Simulation summary

We ran optB86b-vdW on a parallel bilayer of MgBr2 on GaSe midway between AbbA BcA and AbbA CaB stacking (stacking written from the bottom layer up, anion sites capitalized, lattice mismatch fully accommodated by strain) (remark: not checked against measurements; sensitive to the choice of valence shells) and found that its stacking energy relative to AbbA BcA is 12.23 meV per unit cell and its vdW gap d$_{vdW}$ (atomic plane to atomic plane) is 3.370 Å.